- Na₂CdBr₄ (space group Pbam, no. 55): DD-r²SCANH with spin-orbit coupling lowest direct band-to-band transition energy minus band gap in DD-r2SCANH 0.00 eV